With r2SCAN+D4, we obtain for As2S3 in P21/m a reflectance at 589 nm of 49.03 %, a refractive index at 193 nm of 1.315 and an extinction coefficient at 193 nm of 1.891. In the lab, As2S3 (amorphous) shows a refractive index of 2.48 (at 1060 nm).
With DFT (PBEsol), we obtain for GaAlAu₁₀Eu₂ in P-4m2, tetragonal (using the Ca₂Au₁₀AlGa cell parameters) a reflectance at 589 nm of 57.36 %, a refractive index at 589 nm of 2.612, an extinction coefficient at 589 nm of 3.385, a refractive index at 193 nm of 1.440 and an extinction coefficient at 193 nm of 1.671.
Calculations on MgBi2O6 in P42/mnm (-1% biaxial strain in the (001) plane) with rMS-RPBEl yield a reflectance at 589 nm of 21.09 %, a refractive index at 589 nm of 2.585, an extinction coefficient at 589 nm of 0.502, a refractive index at 193 nm of 1.881 and an extinction coefficient at 193 nm of 0.650.
Calculations on MnBiNO in P4/nmm (at 12 GPa) with DFT (PBEsol) yield a reflectance at 589 nm of 50.48 %, a refractive index at 589 nm of 3.593, an extinction coefficient at 589 nm of 2.816, a refractive index at 193 nm of 2.594 and an extinction coefficient at 193 nm of 2.037.